Simulation summary

compound & symmetry & functional & ε1 at 633 nm & imaginary part of the dielectric function at 633 nm \\
\hline
TiMnFeSi & F-43m & r2SCAN meta-GGA & 24 & 27 \\